Simulation summary

mBEEF predicts that a (110)-oriented HfFePtAl surface in #216 (film 6.6 angstroms in thickness) (remark: doubtful: it includes the strain energy of another functional's geometry) has a surface energy per unit area of 1.91 J/m^2.

vdW-DF gives a (001)-oriented Lu2TiO5 surface in #63 (film 15.4 angstroms in thickness) (remark: doubtful: it includes the strain energy of another functional's geometry) a surface energy per unit area of 1.38 J/m^2.

r²SCAN predicts that a (10-10)-oriented HfIrGe surface in #186 (film 11.0 angstroms in thickness) (remark: doubtful: the cells may differ in a second way, such as a distortion that only some of them made, so their differences needn't come from the stated change) has a surface energy per unit area of 1.95 J/m^2.

PET-OMat-S (machine-learned potential) predicts that the (110) surface of MgLa2N2 in I4/mmm (10.6 Å film) has a surface energy per unit area of 0.59 J/m^2.

As measured, ZnTe (F-43m) has a surface energy of 0.56 J/m² ((110) face, fracture energy, fracture experiments). vdW-DF2 gives the (100) surface plane of ZnTe (zinc telluride) in #136 (film 7.4 angstroms in thickness) (remark: doubtful: it includes the strain energy of another functional's geometry) a surface energy per unit area of 0.26 J/m^2.

r²SCAN gives a (010)-oriented Sc3Mn2PdGe3 surface in #38 (film 22.5 angstroms in thickness) (remark: not the ground state; doubtful) a surface energy per unit area of 1.74 J/m^2.

HSE06 predicts that a (100)-oriented TaNbNi surface in #70 (film 3.8 angstroms in thickness) (remark: doubtful: it includes the strain energy of another functional's geometry) has a surface energy per unit area of 2.73 J/m^2.

r²SCAN+SOC predicts that the (10-10) surface of Ba2Al in P-62m (22.7 Å film) (remark: doubtful: it includes the strain energy of another functional's geometry) has a surface energy per unit area of 0.39 J/m^2.

PBEsol predicts that a (001)-oriented LaZnGa3 surface in #11 (film 5.7 angstroms in thickness) has a surface energy per unit area of 0.77 J/m^2.

PBEsol predicts that a (11-20)-oriented MgCd3S2Se2 surface in #160 (film 10.5 angstroms in thickness) has a surface energy per unit area of 0.40 J/m^2.

PET-OMat-S (machine-learned potential) predicts that a (11-20)-oriented FePtPdNi surface in #160 (film 4.0 angstroms in thickness) has a surface energy per unit area of 1.89 J/m^2.

HSE06 gives the (001) surface of LiYF4 in I41/a (10.7 Å film) a surface energy per unit area of 0.68 J/m^2.